Crystal, Space group, System, Method, Defect formation enthalpy ΔH_f [eV]
Ga3AlP2Sb2, No. 156, "neutral vacant antimony site (next to 3 Al and 1 Ga), supercell size: 32 atoms, reference: pure elements", r²SCAN, 2.91